{"compound": "zinc-blende GaAs", "space_group": "F-43m", "system": "Ga-site Pd, charge 0, spin 3/2, about Td symmetry, nucleus: As with 4 Ga at 2.45 to 2.46 Å, 10.12 Å from the atom with the most spin, mean of 12 alike", "method": "HSE06 hybrid DFT", "remark": "the ground state is unsure; the isotropic part lacks core polarization; in a test radical the isotropic part was over 25% off the all-electron value", "isotropic hyperfine coupling to arsenic-75 [MHz]": 3.29, "⁷⁵As anisotropic hyperfine constant b (A∥ = a + 2b) [MHz]": 0.76}